Within r²SCAN, SrBr2 in P42/mnm is found to have a magnetic moment of 0.00 μB per atom.
Within r²SCAN, HfNb2O5 in P-1 is found to have a formation energy of -2.98 eV per atom.